First-principles data

formula	symmetry	functional	result
Zr2PtCu	P2_1/m, monoclinic	r²SCAN	resistivity × MFP, worst axis 22.1 ×10⁻¹⁶ Ω m²
Y3Zn4In2	C2/m	r²SCAN	resistivity × MFP, worst axis 22.3 ×10⁻¹⁶ Ω m²; spin polarization of the current -3 %